| compound | symmetry | case | experiment | theory | remark | result |
|---|---|---|---|---|---|---|
| GeSe2 (germanium(IV) selenide) | No. 122 | Pd-on-Ge substitution, site fraction 1/16 | - | PBEsol+DMFT | - | largest lasting moment of a d shell in the paramagnet 0.153 μB; largest instantaneous moment of a d shell 0.836 μB |
| Sc2Te3 | P21/m | - | - | revTPSS | doubtful: it includes the strain energy of another functional's geometry | formation energy -1.3 eV per atom |
| LaGeI | No. 164 | - | - | LDA | - | density of states within about 0.2 eV of the Fermi level 0.351 states/eV per atom |
| 3C-aluminium nitride | - | - | band gap 5.34 eV (zincblende) | HSE06 | - | calculated band gap 4.6 eV |